Computed values

| Compound | Case | Method | Remark | Result |
|---|---|---|---|---|
| the gas-phase dissociative ionization e⁻ + CH2SiMe3 → CH3Si(CH)(CH3)2 + H⁺ + 2 e⁻ | parent molecule: trimethylsilylmethyl radical | CCSD(T)//ωB97X-D3(BJ) | not checked against measurements | thermochemical threshold energy at 0 K 17.96 eV |
| Al-substituted anatase TiO2 with 4 Al on the Ti sublattice and 2 vacancies on the O sublattice per 8 f.u. | minimum-energy configuration among those examined, at zero applied stress | r2SCAN+rVV10 | this method missed its lab check; the rutile cell is probably only metastable; the anatase cell is probably only metastable; the anatase cell is partly reconstructed; these methods wrongly put other TiO2 phases below rutile | energy relative to the rutile phase -222.1 meV per formula unit |